DFT results

1. ordered In0.5Ga0.5P0.25Sb0.75 [R3m, no. 160]: MACE-MPA-0 (machine-learned potential) G_Hill 20.83 GPa, Young's modulus (Voigt–Reuss–Hill average) 54.63 GPa, elastic stiffness c11 81.45 GPa, elastic stiffness c12 32.76 GPa, elastic stiffness c13 29.59 GPa, elastic stiffness c33 88.62 GPa
2. TiNiGe [P-62m]: PET-OMat-S (machine-learned potential) G_Hill 70.51 GPa, Young's modulus (Voigt–Reuss–Hill average) 183.4 GPa, elastic stiffness c11 235.7 GPa, elastic stiffness c12 101.6 GPa, elastic stiffness c13 124.4 GPa, elastic stiffness c33 204.9 GPa
3. MoP2 (molybdenum diphosphide) [C2/m, no. 12]: MACE-MPA-0 (machine-learned potential) G_Hill 88.67 GPa, Young's modulus (Voigt–Reuss–Hill average) 225.9 GPa, VRH Poisson's ratio 0.274, longitudinal sound speed in the polycrystalline material 6.947 km/s, aggregate shear-wave velocity V_S 3.876 km/s, Debye temperature from elastic wave velocities 523.2 K
4. Ti2MoB6 [P6/mmm, no. 191]: MACE-MPA-0 (machine-learned potential) G_Hill 258.5 GPa, Young's modulus (Voigt–Reuss–Hill average) 598.2 GPa, elastic stiffness c11 674.3 GPa, elastic stiffness c12 96.14 GPa, elastic stiffness c13 158.8 GPa, elastic stiffness c33 461.3 GPa